DFT results

With PBEsol, we obtain for the band of the O-H stretch of OH bonded to Hf (the highest in wavenumber of 3 such; one mode per cell) at the reacting site before the step Hf-O-H* + SiMe3(NMe2) → Hf-O-SiMe3* + HNMe2 (earlier: HfCl4 binds at O-H and loses Cl as HCl, then H2O replaces the grafted group's Cl with OH, releasing HCl (three times)) on α-cristobalite SiO₂(101) surface with 4.9 single silanol groups per nm² (computational cell 1.6 nm² in area) (remark: not checked against measurements; rough, from few k-points) an I_IR per cell (in-plane, x + y) of 80 km/mol.